First-principles data

With B2GP-PLYP-D3(BJ)//ωB97X-D3(BJ), we obtain for the gas-phase ion-pair formation e⁻ + Si(NMe2)(OH) → Si(OH)⁺ + NMe2⁻ + e⁻ (remark: not checked against measurements) a thermochemical threshold Eth(0 K) of 10.14 eV.

Calculations on the gas-phase dissociative ionization e⁻ + HfCl3(NHMe) → HfCl3⁺ + NHMe + 2 e⁻ with PBE0-D3(BJ)//ωB97X-D3(BJ) (remark: not checked against measurements) yield a thermochemical threshold Eth(0 K) of 12.05 eV.

With PBE0-D3(BJ)//ωB97X-D3(BJ), we obtain for the gas-phase dissociative electron attachment e⁻ + BCl(NMe2) → BCl⁻ + NMe2 (remark: not checked against measurements) a thermochemical threshold Eth(0 K) of 3.77 eV.

With r²SCAN-D4//ωB97X-D3(BJ), we obtain for the gas-phase dissociative ionization e⁻ + ReO2Me → ReO2⁺ + CH3 + 2 e⁻ (remark: not checked against measurements; a ground state's spin is unsure) a thermochemical threshold Eth(0 K) of 12.46 eV.

With ωB97M-V//ωB97X-D3(BJ), we obtain for the gas-phase DEA channel Ta(NH2)2 + e⁻ → Ta(NH2) + NH2⁻ (remark: not checked against measurements) a thermochemical threshold Eth(0 K) of 3.71 eV.

With PBE0-D3(BJ)//ωB97X-D3(BJ), we obtain for the gas-phase dissociative electron attachment e⁻ + Mo(CO)2(PMe3) → Mo(CO)(PMe3)⁻ + CO (remark: not checked against measurements; a ground state's spin is unsure) a thermochemical threshold Eth(0 K) of 2.16 eV.

Calculations on dissociative ionization of gaseous RuF(CO)3 by electron impact to give RuF(CO)2 + CO⁺ + 2 e⁻ with ωB97M-V//ωB97X-D3(BJ) (remark: not checked against measurements) yield a thermochemical threshold Eth(0 K) of 15.26 eV.

Calculations on the gas-phase ion-pair formation e⁻ + RuCpMe(CO) → RuCpMe⁻ + CO⁺ + e⁻ with PBE0-D3(BJ)//ωB97X-D3(BJ) (remark: not checked against measurements; a ground state's spin is unsure) yield a thermochemical threshold Eth(0 K) of 15.70 eV.

Calculations on O-atom loss on electron ionization of gaseous ReO2Cl2 (products: ReOCl2⁺ + O + 2 e⁻) with B2GP-PLYP-D3(BJ)//ωB97X-D3(BJ) (remark: not checked against measurements; a ground state's spin is unsure) yield a thermochemical threshold Eth(0 K) of 14.96 eV.

Calculations on the gas-phase dissociative electron attachment e⁻ + SeCl(NMe2) → Se(NMe2)⁻ + Cl with ωB97M-V//ωB97X-D3(BJ) (remark: not checked against measurements) yield a thermochemical threshold Eth(0 K) of 1.15 eV.

Calculations on the gas-phase dissociative electron attachment e⁻ + ZnHEt → ZnH + C2H5⁻ with ωB97M-V//ωB97X-D3(BJ) (remark: not checked against measurements) yield a thermochemical threshold Eth(0 K) of 3.10 eV.

With CCSD(T)//ωB97X-D3(BJ), we obtain for the electron-impact fragmentation of InFI gas into the cation InI⁺ and the atomic anion F⁻ (remark: not checked against measurements) a thermochemical threshold Eth(0 K) of 8.29 eV.

Calculations on the gas-phase dissociative ionization e⁻ + Mo(NtBu)2Cl → Mo(NtBu)2 + Cl⁺ + 2 e⁻ with B2GP-PLYP-D3(BJ)//ωB97X-D3(BJ) (remark: not checked against measurements; spin-contaminated; a ground state's spin is unsure) yield a thermochemical threshold Eth(0 K) of 17.70 eV.

With B2GP-PLYP-D3(BJ)//ωB97X-D3(BJ), we obtain for the gas-phase dissociative ionization e⁻ + GaF3(py) → GaF2(py)⁺ + F + 2 e⁻ (py: pyridine) (remark: not checked against measurements) a thermochemical threshold Eth(0 K) of 12.03 eV.

With ωB97M-V//ωB97X-D3(BJ), we obtain for the gas-phase dissociative electron attachment e⁻ + AlH(nPr) → AlH⁻ + nPr (remark: not checked against measurements) a thermochemical threshold Eth(0 K) of 1.57 eV.

Calculations on the gas-phase ion-pair formation e⁻ + SrMe2 → SrMe⁺ + CH3⁻ + e⁻ with CCSD(T)//ωB97X-D3(BJ) (remark: not checked against measurements) yield a thermochemical threshold Eth(0 K) of 7.08 eV.

With CCSD(T)//ωB97X-D3(BJ), we obtain for the gas-phase dissociative ionization e⁻ + AlMe2(SiCl3) → AlMe(SiCl3) + CH3⁺ + 2 e⁻ (remark: not checked against measurements) a thermochemical threshold Eth(0 K) of 13.29 eV.

Calculations on the gas-phase ion-pair formation e⁻ + Ir(SiH3)(CO)4 → Ir(CO)4⁻ + SiH3⁺ + e⁻ with B2GP-PLYP-D3(BJ)//ωB97X-D3(BJ) (remark: not checked against measurements) yield a thermochemical threshold Eth(0 K) of 7.95 eV.

With r²SCAN-D4//ωB97X-D3(BJ), we obtain for dissociative ionization of gaseous GeH2(CF3) by electron impact to give GeH2 + CF3⁺ + 2 e⁻ (remark: not checked against measurements) a thermochemical threshold Eth(0 K) of 11.25 eV.

Calculations on the gas-phase dissociative electron attachment e⁻ + BMe(NH2) → BMe + NH2⁻ with r²SCAN-D4//ωB97X-D3(BJ) (remark: not checked against measurements) yield a thermochemical threshold Eth(0 K) of 4.31 eV.

Calculations on F-atom loss on electron ionization of gaseous NbF5(NH3) (products: NbF4(NH3)⁺ + F + 2 e⁻) with r²SCAN-D4//ωB97X-D3(BJ) (remark: not checked against measurements) yield a thermochemical threshold Eth(0 K) of 12.60 eV.

With B2GP-PLYP-D3(BJ)//ωB97X-D3(BJ), we obtain for the GaO⁻ + O dissociation channel of electron attachment to an isolated GaO2 molecule (remark: not checked against measurements) a thermochemical threshold Eth(0 K) of 0.43 eV.

With PBE0-D3(BJ)//ωB97X-D3(BJ), we obtain for the gas-phase dissociative ionization e⁻ + FeCp(SiH3)(CO)2 → Fe(SiH3)(CO)2⁺ + Cp + 2 e⁻ (remark: not checked against measurements; the double hybrid and the other functionals disagree) a thermochemical threshold Eth(0 K) of 11.23 eV.

With CCSD(T)//ωB97X-D3(BJ), we obtain for the gas-phase ion-pair formation e⁻ + WO2Cl2 → WOCl2⁺ + O⁻ + e⁻ (remark: not checked against measurements; some of this molecule's thresholds have a large triples correction) a thermochemical threshold Eth(0 K) of 14.40 eV.

Calculations on dissociative ionization of gaseous Co(CO)(NO)(PH3) by electron impact to give Co(NO)(PH3) + CO⁺ + 2 e⁻ with ωB97M-V//ωB97X-D3(BJ) (remark: not checked against measurements; spin-contaminated) yield a thermochemical threshold Eth(0 K) of 15.55 eV.

Calculations on the gas-phase dissociative ionization e⁻ + NbF4(NCO) → NbF3(NCO)⁺ + F + 2 e⁻ with B2GP-PLYP-D3(BJ)//ωB97X-D3(BJ) (remark: not checked against measurements) yield a thermochemical threshold Eth(0 K) of 12.85 eV.

Calculations on O-atom loss on electron ionization of gaseous Nb(O)H3 (products: NbH3⁺ + O + 2 e⁻) with ωB97M-V//ωB97X-D3(BJ) (remark: not checked against measurements; unsure, as CCSD(T) disagrees) yield a thermochemical threshold Eth(0 K) of 15.78 eV.

With ωB97M-V//ωB97X-D3(BJ), we obtain for the gas-phase ion-pair formation e⁻ + ZrCp(OH) → Zr(OH)⁺ + Cp⁻ + e⁻ (remark: not checked against measurements) a thermochemical threshold Eth(0 K) of 8.91 eV.

Calculations on the gas-phase ion-pair formation e⁻ + LiBr → Li⁺ + Br⁻ + e⁻ with PBE0-D3(BJ)//ωB97X-D3(BJ) (remark: not checked against measurements) yield a thermochemical threshold Eth(0 K) of 6.37 eV.

With CCSD(T)//ωB97X-D3(BJ), we obtain for the gas-phase dissociative electron attachment e⁻ + i-C4H10 → tBu + H⁻ (parent molecule: isobutane) (remark: not checked against measurements) a thermochemical threshold Eth(0 K) of 3.38 eV.

With ωB97M-V//ωB97X-D3(BJ), we obtain for the gas-phase dissociative ionization e⁻ + [LiH]2 → LiH⁺ (as loosely held pieces) + LiH + 2 e⁻ (remark: not checked against measurements) a thermochemical threshold Eth(0 K) of 9.66 eV.

Calculations on the gas-phase dissociative electron attachment e⁻ + nBuSH → nBu⁻ + SH (parent molecule: 1-butanethiol) with ωB97M-V//ωB97X-D3(BJ) (remark: not checked against measurements) yield a thermochemical threshold Eth(0 K) of 3.18 eV.